Relaxed structures from a DFT study of Si3H8 adsorbed on Si-terminated tetragonal WSi2(112) precovered with 12.9 O per nm²

They can include metastable forms and reference structures, such as a clean host or a free molecule. Learned potentials proposed many of the starting structures, and made any amorphous part.

A slab (H8O16Si63W24), relaxed in rev-vdW-DF2 with the first 48 atoms held:
111
Lattice="12.8777 0 0 -3.2607 9.6582 0 0 0 27.5" pbc="T T F"
Si 3.079 3.092 6
Si 9.518 3.092 6
Si -0.154 6.311 6
Si 6.285 6.311 6
Si 3.051 9.531 6
Si 9.49 9.531 6
Si 5.51 2.3 6.67
Si 11.949 2.3 6.67
Si 2.276 5.519 6.67
Si 8.715 5.519 6.67
Si -0.957 8.739 6.67
Si 5.482 8.739 6.67
W 1.479 1.485 7.322
W 7.918 1.485 7.322
W 4.685 4.705 7.322
W 11.124 4.705 7.322
W 1.451 7.924 7.322
W 7.89 7.924 7.322
Si 3.887 0.671 7.973
Si 10.326 0.671 7.973
Si 0.654 3.89 7.973
Si 7.093 3.89 7.973
Si 3.86 7.109 7.973
Si 10.299 7.109 7.973
Si 3.085 3.098 8.643
Si 9.524 3.098 8.643
Si -0.148 6.317 8.643
Si 6.29 6.317 8.643
Si 3.057 9.537 8.643
Si 9.496 9.537 8.643
W 5.493 2.283 9.294
W 11.932 2.283 9.294
W 2.26 5.503 9.294
W 8.699 5.503 9.294
W -0.973 8.722 9.294
W 5.465 8.722 9.294
Si 1.462 1.468 9.946
Si 7.901 1.468 9.946
Si 4.668 4.688 9.946
Si 11.107 4.688 9.946
Si 1.435 7.907 9.946
Si 7.874 7.907 9.946
Si 3.893 0.676 10.616
Si 10.332 0.676 10.616
Si 0.66 3.896 10.616
Si 7.099 3.896 10.616
Si 3.866 7.115 10.616
Si 10.304 7.115 10.616
W 9.521 3.082 11.185
W -0.158 6.326 11.188
W 6.279 6.324 11.225
W 3.067 9.523 11.184
W 9.496 9.535 11.22
W 3.1 3.119 11.251
Si 5.528 2.305 12.014
Si 2.143 5.479 12.041
Si 8.703 5.561 12.018
Si 11.848 2.214 12.088
Si 5.378 8.659 12.106
Si -0.967 8.818 12.054
Si 8.054 1.482 12.537
Si 4.892 4.652 12.502
Si 11.18 4.749 12.531
Si 1.577 7.954 12.55
Si 8.028 7.947 12.589
Si 1.645 1.589 12.663
W 7.24 3.85 13.138
W 10.411 7.116 13.131
W 10.299 0.546 13.234
W 4.044 0.682 13.18
W 0.513 3.867 13.195
W 3.797 6.963 13.272
O 6.014 0.633 14.455
O 9.157 3.87 14.476
O -0.52 7.091 14.568
Si 6.921 5.659 14.742
Si -2.714 8.931 14.747
O 12.321 0.542 14.814
Si -0.608 2.277 14.829
O 3.186 5.851 14.761
Si 5.666 8.618 14.76
Si 9.678 5.469 14.924
O 5.869 6.924 14.909
Si 6.668 2.182 14.98
Si 9.495 2.247 14.959
Si 2.03 4.662 15.046
Si 0.08 8.67 14.955
Si 2.933 8.692 14.983
Si 3.907 2.327 15.098
Si -0.377 5.449 15.066
O 8.241 5.949 15.704
O -1.376 9.237 15.694
O 10.921 2.46 15.833
O 2.923 3.439 15.774
O 1.499 8.431 15.847
O 4.375 8.818 15.835
O 8.08 1.98 15.854
O 5.328 2.549 15.925
O 11.026 5.283 15.883
O 0.916 5.332 16.127
H 0.481 2.27 16.461
H 7.025 8.916 16.478
H 9.291 8.281 16.975
Si 7.994 8.687 17.617
Si 0.527 2.214 17.995
H 1.804 1.504 18.299
H 0.579 3.63 18.445
H 7.49 7.549 18.436
Si 11.545 1.036 18.804
H 10.304 1.861 18.762
H 11.846 0.684 20.228

A slab (H8O16Si63W24), relaxed in rev-vdW-DF2 with the first 48 atoms held:
111
Lattice="12.8777 0 0 -3.2607 9.6582 0 0 0 27.5" pbc="T T F"
Si 3.079 3.092 6
Si 9.518 3.092 6
Si -0.154 6.311 6
Si 6.285 6.311 6
Si 3.051 9.531 6
Si 9.49 9.531 6
Si 5.51 2.3 6.67
Si 11.949 2.3 6.67
Si 2.276 5.519 6.67
Si 8.715 5.519 6.67
Si -0.957 8.739 6.67
Si 5.482 8.739 6.67
W 1.479 1.485 7.322
W 7.918 1.485 7.322
W 4.685 4.705 7.322
W 11.124 4.705 7.322
W 1.451 7.924 7.322
W 7.89 7.924 7.322
Si 3.887 0.671 7.973
Si 10.326 0.671 7.973
Si 0.654 3.89 7.973
Si 7.093 3.89 7.973
Si 3.86 7.109 7.973
Si 10.299 7.109 7.973
Si 3.085 3.098 8.643
Si 9.524 3.098 8.643
Si -0.148 6.317 8.643
Si 6.29 6.317 8.643
Si 3.057 9.537 8.643
Si 9.496 9.537 8.643
W 5.493 2.283 9.294
W 11.932 2.283 9.294
W 2.26 5.503 9.294
W 8.699 5.503 9.294
W -0.973 8.722 9.294
W 5.465 8.722 9.294
Si 1.462 1.468 9.946
Si 7.901 1.468 9.946
Si 4.668 4.688 9.946
Si 11.107 4.688 9.946
Si 1.435 7.907 9.946
Si 7.874 7.907 9.946
Si 3.893 0.676 10.616
Si 10.332 0.676 10.616
Si 0.66 3.896 10.616
Si 7.099 3.896 10.616
Si 3.866 7.115 10.616
Si 10.304 7.115 10.616
W 9.523 3.081 11.185
W -0.158 6.326 11.188
W 6.279 6.324 11.226
W 3.068 9.523 11.186
W 9.495 9.536 11.213
W 3.101 3.12 11.251
Si 5.528 2.306 12.017
Si 2.143 5.478 12.03
Si 8.703 5.562 12.02
Si 11.85 2.217 12.077
Si 5.38 8.658 12.099
Si -0.977 8.823 12.061
Si 8.057 1.483 12.539
Si 4.895 4.655 12.503
Si 11.182 4.75 12.532
Si 1.571 7.957 12.549
Si 8.033 7.945 12.589
Si 1.648 1.591 12.666
W 7.245 3.853 13.141
W 10.411 7.111 13.134
W 10.31 0.544 13.236
W 4.04 0.685 13.182
W 0.518 3.867 13.195
W 3.785 6.967 13.277
O 6.006 0.638 14.458
O 9.167 3.856 14.47
O -0.522 7.086 14.564
O 12.315 0.543 14.738
Si 5.632 8.599 14.707
Si -0.632 2.269 14.779
Si 6.945 5.658 14.769
O 3.183 5.852 14.753
Si -2.774 8.872 14.824
Si 9.692 5.451 14.927
Si 0.064 8.67 14.945
Si 6.674 2.185 14.979
Si 9.503 2.234 14.966
O 5.922 6.936 14.966
Si 2.918 8.697 14.984
Si 3.91 2.321 15.116
Si 2.031 4.654 15.053
Si -0.369 5.445 15.071
O 8.27 5.923 15.73
O -1.387 9.217 15.704
O 10.935 2.458 15.828
O 2.933 3.445 15.781
O 1.485 8.434 15.845
O 4.37 8.814 15.819
O 8.083 1.975 15.854
O 5.34 2.562 15.924
O 11.038 5.277 15.887
O 0.923 5.332 16.133
H 9.204 8.352 16.45
H 0.538 2.125 16.558
H 7.236 9.448 17.28
H 3.584 1.173 17.564
Si 8.662 9.184 17.633
Si 0.422 1.417 17.903
Si 2.578 0.759 18.585
H -0.642 8.934 18.732
H -0.242 2.377 18.834
H 8.755 8.25 18.793
H 2.921 1.399 19.889

A slab (H8O16Si63W24), relaxed in rev-vdW-DF2 with the first 48 atoms held:
111
Lattice="12.8777 0 0 -3.2607 9.6582 0 0 0 27.5" pbc="T T F"
Si 3.079 3.092 6
Si 9.518 3.092 6
Si -0.154 6.311 6
Si 6.285 6.311 6
Si 3.051 9.531 6
Si 9.49 9.531 6
Si 5.51 2.3 6.67
Si 11.949 2.3 6.67
Si 2.276 5.519 6.67
Si 8.715 5.519 6.67
Si -0.957 8.739 6.67
Si 5.482 8.739 6.67
W 1.479 1.485 7.322
W 7.918 1.485 7.322
W 4.685 4.705 7.322
W 11.124 4.705 7.322
W 1.451 7.924 7.322
W 7.89 7.924 7.322
Si 3.887 0.671 7.973
Si 10.326 0.671 7.973
Si 0.654 3.89 7.973
Si 7.093 3.89 7.973
Si 3.86 7.109 7.973
Si 10.299 7.109 7.973
Si 3.085 3.098 8.643
Si 9.524 3.098 8.643
Si -0.148 6.317 8.643
Si 6.29 6.317 8.643
Si 3.057 9.537 8.643
Si 9.496 9.537 8.643
W 5.493 2.283 9.294
W 11.932 2.283 9.294
W 2.26 5.503 9.294
W 8.699 5.503 9.294
W -0.973 8.722 9.294
W 5.465 8.722 9.294
Si 1.462 1.468 9.946
Si 7.901 1.468 9.946
Si 4.668 4.688 9.946
Si 11.107 4.688 9.946
Si 1.435 7.907 9.946
Si 7.874 7.907 9.946
Si 3.893 0.676 10.616
Si 10.332 0.676 10.616
Si 0.66 3.896 10.616
Si 7.099 3.896 10.616
Si 3.866 7.115 10.616
Si 10.304 7.115 10.616
W 3.101 3.118 11.249
W 9.522 3.081 11.187
W -0.159 6.325 11.19
W 6.278 6.326 11.215
W 3.068 9.522 11.184
W 9.497 9.537 11.22
Si 5.527 2.305 12.017
Si 2.147 5.481 12.044
Si 8.688 5.564 12.031
Si 11.853 2.216 12.066
Si 5.383 8.672 12.078
Si -0.965 8.816 12.052
Si 8.054 1.488 12.543
Si 4.897 4.653 12.506
Si 11.175 4.75 12.533
Si 1.581 7.951 12.552
Si 8.023 7.952 12.589
Si 1.645 1.592 12.663
W 7.232 3.847 13.147
W 10.406 7.12 13.128
W 10.312 0.557 13.247
W 4.044 0.676 13.18
W 0.515 3.871 13.188
W 3.818 6.968 13.264
O 6.014 0.617 14.45
O 9.139 3.869 14.484
O -0.519 7.084 14.562
Si -0.732 2.259 14.698
Si 5.629 8.618 14.697
Si -2.702 8.955 14.718
O 12.314 0.538 14.842
O 3.187 5.843 14.754
O 5.867 6.94 14.797
Si 9.655 5.477 14.924
Si 6.837 5.577 14.891
Si 6.661 2.165 14.975
Si 9.489 2.252 14.989
Si 2.027 4.654 15.049
Si 0.077 8.659 14.956
Si 2.931 8.677 14.983
Si 3.898 2.311 15.101
Si -0.384 5.442 15.073
O 8.237 5.942 15.728
O -1.379 9.228 15.69
O 10.923 2.49 15.838
O 2.938 3.442 15.778
O 1.5 8.418 15.847
O 4.377 8.804 15.834
O 8.066 1.976 15.867
O 5.322 2.51 15.941
O 11.012 5.295 15.873
O 0.915 5.331 16.127
H 5.953 5.005 16.325
H 7.018 8.389 17.002
H 4.112 5.974 17.494
Si 5.54 5.6 17.715
Si 6.892 7.473 18.182
H 8.248 7.039 18.619
H 7.169 3.093 18.691
H 4.75 2.772 18.968
Si 5.883 3.729 19.094
H 6.22 8.215 19.29
H 5.982 4.206 20.506

A slab (H8O16Si63W24), relaxed in rev-vdW-DF2 with the first 48 atoms held:
111
Lattice="12.8777 0 0 -3.2607 9.6582 0 0 0 27.5" pbc="T T F"
Si 3.079 3.092 6
Si 9.518 3.092 6
Si -0.154 6.311 6
Si 6.285 6.311 6
Si 3.051 9.531 6
Si 9.49 9.531 6
Si 5.51 2.3 6.67
Si 11.949 2.3 6.67
Si 2.276 5.519 6.67
Si 8.715 5.519 6.67
Si -0.957 8.739 6.67
Si 5.482 8.739 6.67
W 1.479 1.485 7.322
W 7.918 1.485 7.322
W 4.685 4.705 7.322
W 11.124 4.705 7.322
W 1.451 7.924 7.322
W 7.89 7.924 7.322
Si 3.887 0.671 7.973
Si 10.326 0.671 7.973
Si 0.654 3.89 7.973
Si 7.093 3.89 7.973
Si 3.86 7.109 7.973
Si 10.299 7.109 7.973
Si 3.085 3.098 8.643
Si 9.524 3.098 8.643
Si -0.148 6.317 8.643
Si 6.29 6.317 8.643
Si 3.057 9.537 8.643
Si 9.496 9.537 8.643
W 5.493 2.283 9.294
W 11.932 2.283 9.294
W 2.26 5.503 9.294
W 8.699 5.503 9.294
W -0.973 8.722 9.294
W 5.465 8.722 9.294
Si 1.462 1.468 9.946
Si 7.901 1.468 9.946
Si 4.668 4.688 9.946
Si 11.107 4.688 9.946
Si 1.435 7.907 9.946
Si 7.874 7.907 9.946
Si 3.893 0.676 10.616
Si 10.332 0.676 10.616
Si 0.66 3.896 10.616
Si 7.099 3.896 10.616
Si 3.866 7.115 10.616
Si 10.304 7.115 10.616
W 3.102 3.118 11.249
W 9.522 3.081 11.187
W -0.159 6.325 11.19
W 6.278 6.326 11.215
W 3.068 9.522 11.184
W 9.497 9.537 11.22
Si 5.527 2.305 12.017
Si 2.147 5.481 12.043
Si 8.688 5.564 12.032
Si 11.853 2.216 12.066
Si 5.383 8.671 12.078
Si -0.965 8.816 12.052
Si 8.054 1.488 12.543
Si 4.897 4.652 12.506
Si 11.175 4.75 12.533
Si 1.581 7.951 12.552
Si 8.023 7.952 12.589
Si 1.646 1.592 12.663
W 7.232 3.847 13.148
W 10.406 7.119 13.129
W 10.312 0.557 13.247
W 4.044 0.676 13.18
W 0.515 3.871 13.188
W 3.816 6.967 13.265
O 6.014 0.617 14.45
O 9.14 3.869 14.483
O -0.519 7.084 14.562
Si -0.732 2.259 14.698
Si 5.629 8.617 14.696
Si -2.702 8.954 14.718
O 12.315 0.538 14.842
O 3.187 5.842 14.752
O 5.872 6.941 14.804
Si 9.656 5.476 14.925
Si 6.839 5.577 14.894
Si 6.661 2.165 14.975
Si 9.489 2.251 14.99
Si 2.027 4.653 15.049
Si 0.078 8.659 14.956
Si 2.931 8.677 14.983
Si 3.898 2.31 15.1
Si -0.383 5.442 15.073
O 8.239 5.939 15.731
O -1.379 9.228 15.691
O 10.923 2.49 15.838
O 2.939 3.441 15.778
O 1.5 8.418 15.847
O 4.378 8.805 15.832
O 8.066 1.976 15.867
O 5.322 2.508 15.941
O 11.013 5.294 15.873
O 0.916 5.331 16.127
H 5.953 4.999 16.325
H 7.023 8.369 17.051
H 4.102 5.986 17.464
Si 5.518 5.586 17.712
Si 6.889 7.435 18.216
H 8.239 6.979 18.648
H 7.071 3.033 18.704
H 4.639 2.768 18.926
Si 5.791 3.697 19.082
H 6.222 8.163 19.336
H 5.871 4.163 20.499

A slab (H8O16Si63W24), relaxed in rev-vdW-DF2 with the first 48 atoms held:
111
Lattice="12.8777 0 0 -3.2607 9.6582 0 0 0 27.5" pbc="T T F"
Si 3.079 3.092 6
Si 9.518 3.092 6
Si -0.154 6.311 6
Si 6.285 6.311 6
Si 3.051 9.531 6
Si 9.49 9.531 6
Si 5.51 2.3 6.67
Si 11.949 2.3 6.67
Si 2.276 5.519 6.67
Si 8.715 5.519 6.67
Si -0.957 8.739 6.67
Si 5.482 8.739 6.67
W 1.479 1.485 7.322
W 7.918 1.485 7.322
W 4.685 4.705 7.322
W 11.124 4.705 7.322
W 1.451 7.924 7.322
W 7.89 7.924 7.322
Si 3.887 0.671 7.973
Si 10.326 0.671 7.973
Si 0.654 3.89 7.973
Si 7.093 3.89 7.973
Si 3.86 7.109 7.973
Si 10.299 7.109 7.973
Si 3.085 3.098 8.643
Si 9.524 3.098 8.643
Si -0.148 6.317 8.643
Si 6.29 6.317 8.643
Si 3.057 9.537 8.643
Si 9.496 9.537 8.643
W 5.493 2.283 9.294
W 11.932 2.283 9.294
W 2.26 5.503 9.294
W 8.699 5.503 9.294
W -0.973 8.722 9.294
W 5.465 8.722 9.294
Si 1.462 1.468 9.946
Si 7.901 1.468 9.946
Si 4.668 4.688 9.946
Si 11.107 4.688 9.946
Si 1.435 7.907 9.946
Si 7.874 7.907 9.946
Si 3.893 0.676 10.616
Si 10.332 0.676 10.616
Si 0.66 3.896 10.616
Si 7.099 3.896 10.616
Si 3.866 7.115 10.616
Si 10.304 7.115 10.616
W 9.522 3.08 11.186
W -0.158 6.326 11.189
W 6.278 6.325 11.225
W 3.068 9.523 11.186
W 9.497 9.536 11.219
W 3.1 3.12 11.251
Si 5.528 2.303 12.018
Si 2.142 5.479 12.035
Si 8.702 5.562 12.02
Si 11.85 2.213 12.069
Si 5.379 8.66 12.095
Si -0.966 8.818 12.052
Si 8.056 1.484 12.545
Si 4.895 4.65 12.499
Si 11.178 4.748 12.534
Si 8.025 7.949 12.585
Si 1.574 7.955 12.553
Si 1.644 1.59 12.663
W 7.241 3.853 13.14
W 10.409 7.118 13.126
W 10.312 0.551 13.249
W 4.04 0.681 13.182
W 0.514 3.869 13.188
W 3.79 6.962 13.281
O 5.997 0.637 14.461
O 9.147 3.864 14.476
O -0.527 7.088 14.558
Si -0.731 2.259 14.704
O 3.18 5.838 14.746
Si 5.623 8.602 14.706
Si -2.715 8.951 14.718
O 12.301 0.535 14.83
Si 6.928 5.66 14.766
Si 9.677 5.464 14.926
O 5.885 6.93 14.935
Si 6.658 2.189 14.982
Si 9.488 2.246 14.993
Si 0.064 8.667 14.956
Si 2.921 8.697 14.983
Si 3.888 2.315 15.118
Si 2.019 4.646 15.059
Si -0.379 5.447 15.068
O 8.255 5.956 15.708
O -1.393 9.239 15.68
O 10.923 2.489 15.836
O 2.903 3.427 15.784
O 1.489 8.421 15.841
O 4.369 8.824 15.818
O 8.064 1.981 15.86
O 5.319 2.575 15.911
O 11.026 5.277 15.87
O 0.915 5.346 16.124
H -0.852 7.201 17.789
H 3.949 0.611 18.025
H 2.897 6.957 17.971
H 6.361 0.783 18.104
Si 5.167 0.23 18.811
H -0.197 5.202 19.016
Si -0.138 6.692 18.999
Si 2.041 7.551 19.043
H 5.059 0.884 20.15
H -0.868 7.216 20.195
H 2.676 7.236 20.362
